In2B2AlP5 in Cm was studied in SevenNet-l3i5 (machine-learned potential), where its lowest zone-center optical phonon frequency (negative if imaginary) equals 39.14 cm⁻¹.
Within GGA-PBEsol, Al$_{9}$Ta$_{2}$Ti in #69 (+1.5% biaxial strain in the (001) plane, other dimensions held) is found to have a lowest zone-center optical phonon frequency (negative if imaginary) of 96.05 cm⁻¹.
A 2D slab of AlHO$_{2}$ was studied in PW91 (remark: doubtful), where its lowest zone-center optical phonon frequency (negative if imaginary) equals 106.8 cm⁻¹.
B2 RuSc (+3% uniaxial strain along [110], other dimensions held) was studied in GGA-PBE, where its lowest zone-center optical phonon frequency (negative if imaginary) equals 192.2 cm⁻¹.